a-HfO₂ (6.7 OH/nm²), reaction [C4H9S]* + Y(MeCp)3 → MeCp* + [C4H9S]Y(MeCp)2 (Y(MeCp)3 = tris(methylcyclopentadienyl)yttrium) at a full inhibitor layer of butanethiol (bound by BuSH + OH* → C4H9S* + H2O; 3.3 per nm²), A = 1.19 nm² per cell
functional: optB88-vdW//r2SCAN+rVV10
remark: not checked against measurements; in the adsorbed product the ligand only bridges to the surface; one patch of a glass that a learned potential made
reaction energy to the adsorbed products, relative to the separated reactants: -0.50 eV